Simulation summary

ωB97X-D3(BJ) gives the gas-phase addition reaction of WO₂Cl₂ with HBr giving WO(OH)BrCl₂ a r_H–Br (broken bond, product geometry) of 3.11 Å, a H-Br Mayer BO (cleaved bond, product) of 0.00, a newly formed W–Br bond distance in the product of 2.46 Å, a Mayer bond order between the newly bonded W and Br atoms in the product of 1.00, a newly formed H–O bond distance in the product of 0.96 Å and a Mayer bond order between the newly bonded H and O atoms in the product of 0.93. ωB97X-D3(BJ) gives the TS of the addition channel leading to MoO(OH)Br₃ in the gas-phase reaction of MoO₂Br₂ with HBr (on the singlet potential energy surface) a length of the breaking H–Br bond of 1.73 Å, a Mayer bond order of the scissile hydrogen–bromine bond of 0.46, a distance between the Mo and Br atoms of the bond being made of 2.94 Å, a Mayer bond order of the forming Mo-Br bond of 0.51, a distance between the H and O atoms of the bond being made of 1.19 Å and a Mayer bond order of the forming H-O bond of 0.46.